Computed values

Calculations on As substituting for P in TaNbP2 (Imm2) (12.5% As) with GGA-PBE yield a near-Fermi-level density of states (DOS, window half-width ≈ 0.4 eV) of 0.244 states/eV per atom.